Zr$_{2}$Ni$_{9}$Ir in P-4m2 by r2SCAN -> V/N 12.4 Å³ per atom